1. InGaZnO4 (amorphous, low density, 5.24 g/cm³), O atom (bonded to 2 In and 1 Ga; 1.94 Å from the defect) at an O vacancy (charge +2; the missing O was bonded to 1 In and 2 Ga; nearest metals Ga at 1.9 Å, Ga at 2.0 Å, In at 2.6 Å, In at 3.0 Å and Zn at 3.5 Å): LAK on r2SCAN geometries (remark: such values missed their lab check; a learned potential made the glass) ¹⁷O NMR quadrupolar coupling parameter C_Q 5.05 MHz